First-principles data

Within r2SCAN meta-GGA, F diffusion along the Σ13 (510)[001] symmetric tilt grain boundary in bcc W (remark: this method missed its lab check) is found to have an energy of the substitutional F above the most stable state of F there of 0.15 eV and an energy of the interstitial F above the most stable state of F there of 0.00 eV.
Within RPBE, F diffusion along the coincidence interface of Cu(111) with bcc Ta(110) (CSL-type match of 14:10 surface cells, in-plane rotation 10.2°, Ta strain 3.1% and -2.7%) (remark: the same calculation in r2SCAN missed its lab check; an idealized interface) is found to have an energy of the substitutional F above the most stable state of F there of 0.29 eV, an energy of the pair of substitutional F and a vacancy on Cu sites above the most stable state of F there of 0.19 eV and an energy of the interstitial F above the most stable state of F there of 0.00 eV.